Carbon-site boron (BC) in eitelite MgNa₂C₂O₆ (substitution level 1/8) was studied in DFT-r2SCAN, where its total spin magnetic moment of the cell equals 1 Bohr magnetons and its largest on-site spin moment equals 0.281 Bohr magnetons. Bismuth-site tin (SnBi) (site 1 of 4) in BiBr (P-1, triclinic) (substitution level 1/16) was studied in MGGAC, where its total spin magnetic moment of the cell equals 0.998 Bohr magnetons and its largest on-site spin moment equals 0.286 Bohr magnetons. Indium-site selenium (SeIn) in InSb (P3m1, trigonal) (substitution level 1/18) was studied in CAM-B3LYP, where its total spin magnetic moment of the cell equals 1 Bohr magnetons and its largest on-site spin moment equals 0.064 Bohr magnetons. Selenium-site iodine (ISe) (next to 2 Mg) in MgCa₂BaSe₄ (Cmcm, orthorhombic) (with 12.5% iodine) was studied in DFT-r2SCAN, where its total spin magnetic moment of the cell equals 0.955 Bohr magnetons and its largest on-site spin moment equals 0.184 Bohr magnetons. Within r²SCAN+D3(BJ), rubidium-site barium (BaRb) in PdRb₂Cl₄F₂ (C2/m, monoclinic) (substitution level 1/8) (remark: doubtful: the moment doesn't fit the electron count, so bands are partly filled on this k-mesh) is found to have a total spin magnetic moment of the cell of 0.556 Bohr magnetons and a largest on-site spin moment of 0.083 Bohr magnetons. Silicon-site niobium (NbSi) (site 2 of 2) in SiSe₂ (P2₁/c, monoclinic) (substitution level 1/8) was studied in DFT (LDA), where its total spin magnetic moment of the cell equals 0.997 Bohr magnetons and its largest on-site spin moment equals 0.614 Bohr magnetons. Within DFT (LDA), a neutral Pt vacancy in RbKPtTe2 (Imm2) (40-atom cell) (remark: doubtful: the moment doesn't fit the electron count, so bands are partly filled on this k-mesh) is found to have a total spin magnetic moment of the cell of 1.762 Bohr magnetons and a largest on-site spin moment of 0.176 Bohr magnetons. Within DSH, rubidium-site barium (BaRb) in PdRb₂H₆ (Fm-3m, cubic) (substitution level 1/8) (remark: doubtful) is found to have a total spin magnetic moment of the cell of 0.250 Bohr magnetons and a largest on-site spin moment of 0.017 Bohr magnetons.